We ran HSE06 on a S atom occupying an As lattice site neighboring a vacant Ga site in zinc-blende gallium monoarsenide (most stable configuration of each charge state) and found that its defect level E(-1/-2) − Ev, hydrostatic strain with ΔV/V₀ = -1.5% is 0.489 eV, its defect level E(-1/-2) − Ev, hydrostatic strain with ΔV/V₀ = +1.5% is 0.511 eV, its defect level (-1/-2) above Ev with +2% biaxial strain in the (001) plane, in the energetically preferred orientation is 0.416 eV, its CTL (-1/-2) from the valence band edge at -1% strain, [110] uniaxial loading, most favourable orientation is 0.472 eV and its CTL (-1/-2) from the valence band edge at +1% strain, [110] uniaxial loading, most favourable orientation is 0.484 eV.

When the Al(CH3)2Cl adsorbate on an Al3Sc(111) slab with Al/Sc termination and 3.0 preadsorbed C5H5 per nm² (in-plane cell area 2.03 nm²) is calculated with rev-vdW-DF2 (remark: the surface itself rearranges; may include a further rebuilding of the surface), the nearest-neighbour distance from adsorbate Al to surface Al is 2.94 Å, the closest Al(ads)–Sc(surf) contact is 3.20 Å, the closest Cl(ads)–Sc(surf) contact is 2.61 Å, the longest Al–C bond in the adsorbed species is 1.99 Å and the intra-adsorbate Al–Cl bond length is 2.32 Å.